First-principles data

Sn2Ba2As2S (R-3m) / a learned potential, on a structure that the potential relaxed and DFT didn't / V_MLIP (MLIP-relaxed geometry, not DFT-relaxed) 29.61 A^3/atom / E_f (MLIP energy and geometry, not DFT-relaxed) -1.149 eV per atom / MLIP energy above competing phases (MLIP-relaxed structure, no DFT relaxation) 10 meV atom⁻¹